compound; symmetry; method; remark; result
triclinic Pr4V5Si4O22; P-1, #2; HSE06; 4f levels left out; calculated VBM–CBM gap 1.31 eV
orthorhombic Y2CuSi3; Fmmm, #69; r2SCAN; -; "unscreened intraband plasma energy 3.14 eV; smallest eigenvalue of the unscreened plasma frequency tensor 3.02 eV; energy of the lowest plasmon mode 15.65 eV; absorptance averaged over the solar spectrum in the opaque limit 49 %; visible light transmittance of a 10 nm film 21 %; width of the energy range where the principal components of Re ε differ in sign 0.00 eV"
orthorhombic IrPtGe2; Pmc2_1, #26; r2SCAN; -; "optical reflectivity R at 450 nm 49 %; optical reflectivity R at 550 nm 49 %; optical reflectivity R at 633 nm 48 %; optical reflectivity R at 650 nm 48 %"
monoclinic RbPbFeBr5; C2/c, #15; r2SCAN+U+rVV10; -; "calculated minimum direct energy gap 2.83 eV; calculated fundamental gap including spin–orbit effects 2.60 eV"
monoclinic Ca3Ni2Sn4; C2/m, #12; r2SCAN; -; "unscreened intraband plasma energy 3.30 eV; smallest eigenvalue of the unscreened plasma frequency tensor 2.00 eV; energy of the lowest plasmon mode 13.08 eV; absorptance averaged over the solar spectrum in the opaque limit 49 %; visible light transmittance of a 10 nm film 32 %; width of the energy range where the principal components of Re ε differ in sign 0.00 eV"
tetragonal HfSb2; P4/nmm, #129; r2SCAN; -; "hafnium 5d occupation number per atom 3.1; band center ε_5d − EF of occupied Hf states -2.63 eV; antimony 5s occupation number per atom 1.6; band center ε_5s − EF of occupied Sb states -9.59 eV; antimony 5p occupation number per atom 3.4; band center ε_5p − EF of occupied Sb states -3.36 eV"
monoclinic V3Rh4Ge; P2_1, #4; r2SCAN; -; "vanadium 3d occupation number per atom 3.8; band center ε_3d − EF of occupied V states -2.37 eV; rhodium 4d occupation number per atom 8.3; band center ε_4d − EF of occupied Rh states -3.40 eV; germanium 4s occupation number per atom 1.4; band center ε_4s − EF of occupied Ge states -9.97 eV"
orthorhombic La4Cu3Ge; Pmm2, #25; r2SCAN; -; "average Bader volume of La 26.7 Å3; average Bader volume of Cu 23.5 Å3; average Bader volume of Ge 28.3 Å3"